Compound & Theory & Remark & Scatter (one standard deviation) among sites beside voids of the barrier for the easiest single jump of N$_2$ to another position in charge state 0 [eV] \\
\hline
an interstitial N2 molecule in amorphous Ga-Zn oxide (Ga:Zn = 5:1) & DD-PBE0 & a learned potential made the glass; not checked against measurements; a lower hop is often missed; one hop doesn't show how mobile it is & 0.84 \\